DFT results

We ran r²SCAN+rVV10 on C7H9LiO9S (No. 2) and found that its VB1–VB2 splitting is 0.80 eV.

We ran r2SCAN on intermetallic Y4Pd2Zn (No. 166) and found that its volume is 24 Å^3/atom.

When BaCd2(AsO4)2 (No. 148) is calculated with r2SCAN, the VB1–VB2 splitting is 0.00 eV.

When C16H12Cl2O2 (No. 2) is calculated with HSE06, the calculated E_gap is 3.9 eV.

We ran r2SCAN on intermetallic Mn2RhPd9 (No. 123) and found that its shear modulus of elasticity is 66.8 GPa, its Young's modulus is 178 GPa, its Poisson ratio is 0.33, its mass per unit volume is 10.9 g/cm³, its bulk modulus is 174 GPa and its elastic anisotropy (universal index) is 0.81.

When Ba2CuTeS5 (No. 36) is calculated with r²SCAN+rVV10, the mean Ba Bader volume is 25.3 Å³, the mean Cu Bader volume is 14.9 Å³, the mean Te Bader volume is 21.3 Å³ and the mean S Bader volume is 28.0 Å³.

We ran r2SCAN on ZrCo (Pnma) and found that its dNN(Zr–Co) is 2.54 Å.

When Cs2SCl4 (I4/mmm) is calculated with r²SCAN+rVV10 shifted to the HSE06 gap, the threshold energy for direct absorption of 1 per micrometer is 4.55 eV, the calculated E_onset − Eg is 1.00 eV, the threshold energy for direct absorption of 10 per micrometer is 4.58 eV, the optical absorption coefficient for vertical transitions at a wavelength of 589 nm is 0.00 per μm and the theoretical maximum power conversion efficiency of a 0.5 μm thick solar cell from direct absorption is 0.2 %.